LaCuPb [P6_3mc] by DFT (r2SCAN) -> magnetic moment 0.0 μB/atom
strontium metavanadate [C2/m] by r2SCAN+rVV10 -> magnetic moment 0.0 μB/atom
beryllium molybdate [I-4] by DFT (r2SCAN) -> magnetic moment 0.0 μB/atom
ZnSnAs2P12 [Pnma] by DFT-PBEsol -> magnetic moment 0.0 μB/atom
Zr3Ga9H [P-3m1] by DFT (r2SCAN) -> magnetic moment 0.0 μB/atom
L12 Pt3Pb [Pm-3m] by DFT (r2SCAN) -> magnetic moment 0.0 μB/atom
YAcSe2 [R-3m] by DFT (r2SCAN) -> magnetic moment 0.0 μB/atom
Ca3Au4 [Pmma] by DFT-PBE -> magnetic moment 0.0 μB/atom
K2ZnTe2 [Ibam] by r2SCAN+rVV10 -> magnetic moment 0.0 μB/atom
Nb3Rh17 [R-3m] by DFT-PBE -> magnetic moment 0.0 μB/atom
Y2AsI2 [R-3m] by vdW-DF-cx -> magnetic moment 0.0 μB/atom
Na6Li14Si5O20 [P1] by DFT (r2SCAN) -> magnetic moment 0.0 μB/atom
CuZnP [Pnma] by DFT (r2SCAN) -> magnetic moment 0.0 μB/atom
Cu2Hf5S12 [R-3m] by DFT (r2SCAN) -> magnetic moment 0.0 μB/atom
Ti2Cd2O [P-3m1] by DFT (r2SCAN) -> magnetic moment 0.0 μB/atom
strontium dibromide [Pnma] by r2SCAN+rVV10 -> magnetic moment 0.0 μB/atom
magnesium aluminium oxide spinel [Fd-3m] by DFT (r2SCAN) -> magnetic moment 0.0 μB/atom
zircon-type yttrium vanadate by DFT (r2SCAN) -> magnetic moment 0.0 μB/atom
MgAlF5 [C2/c] by DFT (r2SCAN) -> magnetic moment 0.0 μB/atom
NaScO2 [I4_1/amd] by DFT (r2SCAN) -> magnetic moment 0.0 μB/atom
plumbous iodide [P4/nmm] by r2SCAN+rVV10 -> magnetic moment 0.0 μB/atom
magnesium dibromide [P-3m1] by r2SCAN+rVV10 -> magnetic moment 0.0 μB/atom
ZrRhP [Pnma] by DFT-PBEsol -> magnetic moment 0.0 μB/atom
Lu4ON3 [Pm-3m] by DFT-PBE -> magnetic moment 0.0 μB/atom